{"formula": "GeCl4 adsorbed on bare Ru(0001)", "case": "coverage 0.99 per nm², reacted: split into GeCl (on Ru) and 3 × Cl (on Ru), 3 Ge-Cl bonds opened", "xc": "vdW-DF2", "d_min(Ge_ads-Ru_surf) [angstrom]": 2.53}